{"formula": "nickel(II) oxalate", "sg": "P21/c", "xc": "HSE", "calculated Eg [eV]": 5.0}